DFT results

formula; system; functional; remark; result
a-SiO2 (4.1 OH/nm²); reaction O-H* + SiHCl3 → O-SiHCl2* + HCl, cell footprint 1.45 nm²; rev-vdW-DF2//r2SCAN+rVV10; "r2SCAN+rVV10 missed its lab check on barriers; a lower path may exist; one patch of a glass that a learned potential made; the reference surface relaxed to a lower form; the slab has a lower form"; ETS − E(separated reactants) 0.31 eV
a-HfO2 (6.7 OH/nm²); "tris(cyclopentadienyl)lanthanum adsorbed on a full inhibitor layer of butanethiol (bound by BuSH + OH* → C4H9S* + H2O; 3.3 per nm²), 1.19 nm² supercell, gas pressure 10 Pa"; transition-state theory on rev-vdW-DF2//r2SCAN+rVV10; "not checked against measurements; one patch of a glass that a learned potential made; with estimated vibrations"; log10 θeq of the intact molecule at 250 °C, neglecting reactions -5.8
wurtzite CoO(0001) with 5.7 bridging OH per nm² (a model of cobalt's native oxide); "reaction Ru(EtCp)2 → C14H17Ru* + H* (by C-H scission, and then H2O leaves to the gas; Ru(EtCp)2 = bis(ethylcyclopentadienyl)ruthenium) at a full inhibitor layer of 3-hexyne (bound by hexyne + H* → C6H11*; 2.8 per nm²), 1.40 nm² cell"; optB88-vdW//r2SCAN+rVV10; "not checked against measurements; this method nearly closes the oxide's gap"; "energy change of reaction from isolated reactants to adsorbed products 1.14 eV; overall energy change of reaction from isolated reactants to isolated products 1.63 eV"
clean W(110); "reaction C11H26NSi* + H2O → C11H27NSi + OH* at a full inhibitor layer of (dimethylamino)dimethyl(octyl)silane (bound by SiMe2(nOct)(NMe2) → SiC11H26N* + CH3*; 1.3 per nm²), 1.48 nm² supercell, gas pressure 10 Pa"; transition-state theory on rev-vdW-DF2//r2SCAN+rVV10; "r2SCAN+rVV10 missed its lab check on layers' densities and losses; crowded by its periodic images; the products lie above the transition state; with estimated vibrations"; "activation energy for reaction out of the adsorbed state from the Arrhenius equation at 250 °C 0.43 eV; log10(k/s⁻¹) from the adsorbed state at 250 °C 9.0; decadic logarithm of the reaction probability per incident molecule at 250 °C -10.3"